Compound  System  Method  Remark  Log10 of the uptake rate on Mo(110) over that on SiO2 (150 °C)  Log10 of the uptake rate on Mo(110) over that on SiO2 (250 °C)  Log10 of the uptake rate on Mo(110) over that on SiO2 (350 °C)
clean Mo(110) compared with amorphous SiO2 with an OH density of 4.1 nm⁻²  initial uptake of Mo(CO)6 after the inhibitor 2,2,6,6-tetramethyl-3,5-heptanedione (enol) (100 Pa; a full layer wherever it stays), precursor pressure of 10 Pa  transition-state theory on optB88-vdW//r²SCAN+rVV10 (no better than guessing on published processes)  r2SCAN+rVV10 missed its lab check on sticking probabilities; first steps on ideal surfaces, not a film's selectivity; one patch of a glass that a learned potential made; the slab has a lower form; this approach missed its lab check on selectivity; uptake on Mo(110) is rough; uptake on SiO2 is rough  6.4  13.6  11.2